Computed values

With revTPSS, we obtain for FeNi5 intermetallic (space group P-6m2) a DOS within ~0.2 eV of EF of 1.334 states/eV per atom, a spin polarization near EF of -75.31 % and a largest single-site spin moment (m_max) of 2.545 μB.
Calculations on FeNi2Ge (space group Fm-3m) with DFT-LDA yield a DOS within ~0.2 eV of EF of 1.049 states/eV per atom, an average band velocity magnitude at EF of 2.773 10⁵ m/s, a spin polarization near EF of -55.06 % and a largest single-site spin moment (m_max) of 2.463 μB.